Task: estimate the r2SCAN+rVV10 result for Mo₃BaTe₃ (P6₃/m).
Answer: Ba root mean square displacement (1D RMSD) at 298 K 0.107 Å, Mo root mean square displacement (1D RMSD) at 298 K 0.070 Å and Te root mean square displacement (1D RMSD) at 298 K 0.089 Å

Q: What does r2SCAN+rVV10 give for ordered FeSe₀.₅S₀.₅ (P4mm) (at 600 K)?
A: The lattice thermal conductivity κL is 2.5 W m⁻¹ K⁻¹, the κ_lat without phonon-isotope scattering is 2.5 W m⁻¹ K⁻¹, the phonon thermal conductivity for a grain size of 100 nm is 1.9 W m⁻¹ K⁻¹, the phononic thermal diffusivity is 1.2 mm²/s, the CV per unit volume is 2.06 MJ/(m³ K) and the anharmonic linewidth/frequency (heat-capacity-weighted, %) is 3.7.